amorphous Ga-Zn-O with Ga:Zn = 1:1, Zn atom (bonded to 5 O; to 4 O without the defect; 2.72 Å from the defect) at interstitial H (charge -1; as a hydroxyl; nearest metals Zn at 2.4 Å, Ga at 2.5 Å, Ga at 2.6 Å, Zn at 2.7 Å and Ga at 3.0 Å) by DFT-r2SCAN (remark: not checked against measurements; a learned potential made the glass; metals trap two of the electrons; includes a lasting rearrangement of the glass; without the cell's charged background, about 0.2 eV higher per unit of positive charge; with the core hole its sign may differ) -> initial-state Zn 1s binding energy relative to the average for zinc in the defect-free film -0.12 eV, initial-state Zn 1s core-level binding energy shift relative to the same atom in the defect-free structure -0.54 eV
an extra Ag atom in amorphous sp²-bonded BN, charge +1, mean over cells' lowest sites by DFT-r2SCAN (remark: the glass is a bond-switching model) -> QTAIM charge of Ag 0.58 e, total magnetization 0.0 Bohr magnetons
an extra Ta atom in amorphous Ru50Ti50, relaxed from the largest voids, mean over sites by PBEsol on r²SCAN geometries (remark: not checked against measurements; a learned potential made the glass) -> solution energy referenced to bulk Ta 0.60 eV, solution energy at the saddle point of the lowest-barrier hop, relative to bulk Ta 1.70 eV
hydroxylated monoclinic HfO2(-111), with 2.3 terminal OH and 2.3 bridging OH per nm², then modified (OH replaced by Cl: 0.8 per nm²), recoil ejection of Hf from the surface, kick along the outward normal to the Hf atom, which has 6 Hf-O and 1 Hf-Cl bonds to the surface and lies 1.91 Å below the highest atom, 1.31 nm² cell at 0 K by r²SCAN molecular dynamics (remark: not checked against measurements; may be off, as the trajectory didn't conserve energy well; it passes close to another atom) -> threshold recoil energy at which the Hf leaves as HfClO(OH) 23.1 eV
amorphous In2O3, O atom (bonded to 3 In; 3.65 Å from the defect) at interstitial H (charge -1; as a hydroxyl; nearest metals In at 2.3 Å, In at 2.7 Å, In at 2.7 Å, In at 2.8 Å and In at 3.1 Å) by DFT-r2SCAN (remark: such values missed their lab check; a learned potential made the glass; it may ionize in a larger cell; metals trap two of the electrons, and in HSE06 such forms are almost never as stable as charge +1; includes a lasting rearrangement of the glass) -> ¹⁷O QCC (C_Q) 4.53 MHz, EFG asymmetry parameter η 0.35
amorphous InGaZnO4 with a surface OH density of 6.9 nm⁻², band of the torsion of CH3 bonded to C (2 modes per cell) at the reacting site before the step O-H* + O-SiH2(NHtBu)* → (O)2SiH2* + tBuNH2 (earlier: SiH2(NHtBu)2 binds at O-H and loses NHtBu as tBuNH2), 1.2 nm² supercell by rev-vdW-DF2 (remark: not checked against measurements; one small patch, and a learned potential made the glass) -> integrated IR absorption intensity per cell, polarised along the surface normal 0.6 km/mol
TaCl5 adsorbed on bare AlN(10-10), coverage 1.08 per nm², intact by r²SCAN+rVV10 (remark: partly dissociated, with a bond stretched by over 18%; at best metastable, as a reacted form is lower in r2SCAN+rVV10) -> E_def(surface) 2.92 eV, adsorbate deformation energy 5.92 eV, interaction energy (E_int) of the distorted fragments, adsorbate and surface -14.45 eV, E_ads,nl (nonlocal dispersion part of the adsorption energy) -0.70 eV, change in zero-point energy upon adsorption 0.04 eV, ω_max of the adsorbate (harmonic) 482 1/cm
diamond cubic Si (space group Fd-3m), Ge on Si's site next to interstitial Cu, net spin 0 μB at charge +1 and 1 μB at charge 0 by DD-r²SCAN -> ΔQ in the one-dimensional configuration coordinate diagram (+1/0) 0.26 amu^½ Å, maximum atomic displacement between charge states +1 and 0 0.01 Å
Si0.5Ge0.5(100), with OH on each dimer's Si and H on its Ge, on alternate sides of the row, O atom (bonded to 2 Si of the surface) of adsorbed atomic O, coverage 0.82 per nm² by PBEsol ΔSCF on r²SCAN+rVV10 geometries (remark: one random arrangement of the alloy; a bond of the surface opens) -> O 1s BE (vs. E_vac of the adsorbate-free surface, one-point calibration to experiment) 535.63 eV
the aqueous oxidation of the Si-Ge bond of SiH2-Ge on an edge of a ten-atom cage cut from silicon and capped with H, as on a (100) face, with Si elsewhere (a cluster model of SiGe) by peracetic acid, 3 further explicit waters, etchant at 1 mol/L, one-step oxidation by ωB97M-V/SMD//B3LYP-D4 (remark: this method missed its lab check; the change with temperature is unreliable; a structure keeps a stray imaginary mode; ωB97M-V's barriers for Ge and SiGe are far above those from measured etch rates) -> maximum Gibbs energy rise from the reactants or any minimum to a later transition state at 80 °C 126.2 kJ/mol, log10 of the per-bond transition state theory rate in s⁻¹ at 80 °C in 1 M etchant -5.8
first intermediate in the aqueous cleavage of the Si-Sb bond of SiH2(OH)-SbH2 (a cluster model of antimony-doped silicon) by acid hydrolysis with H3O⁺, 3 further explicit waters, etchant at 1 mol/L, associative path; at this point: with the bond whole by B3LYP-D4/C-PCM -> interatomic distance r(Si-Sb) for the bond to the departing group 2.615 Å
2H-tungsten diselenide (space group P63/mmc), substitutional N impurity at the Se site, total magnetic moment 1 μB for q = 0 and 0 μB for q = -1 by HISS (remark: this method missed its lab check) -> (0/-1) acceptor level above the valence band 0.31 eV, (0/-1) acceptor level below the conduction band 1.22 eV